PW6B95-D3(BJ)//ωB97X-D3(BJ) run on intermediate along the protonolysis pathway W(OH)3Br2(g) + H2O(g) → W(OH)4Br(g) + HBr(g), doublet, whose only reacting bonds are the old H-O and the new W-O (remark: not checked against measurements; strong spin-orbit coupling is left out) finished: enthalpy change from the free reactants at 298 K = -10.3 kJ/mol
PW6B95-D3(BJ)//ωB97X-D3(BJ) run on product complex for the gas-phase ligand-exchange reaction SnHCl + AlH3 → SnH2 + AlH2Cl, singlet spin state (remark: not checked against measurements) finished: enthalpy change from the free reactants at 298 K = -175.7 kJ/mol
ωB97M-V//ωB97X-D3(BJ) run on reactant complex (RC) of the protolysis SiCl(OH)3(g) + H2O(g) → Si(OH)4(g) + HCl(g), singlet spin state (remark: not checked against measurements) finished: enthalpy change from the free reactants at 298 K = -28.7 kJ/mol
PW6B95-D3(BJ)//ωB97X-D3(BJ) run on gas-phase adduct of CoCl2 with H2O preceding oxidative addition to form CoH(OH)Cl2, 2S + 1 = 4 (remark: not checked against measurements) finished: enthalpy change from the free reactants at 298 K = -73.0 kJ/mol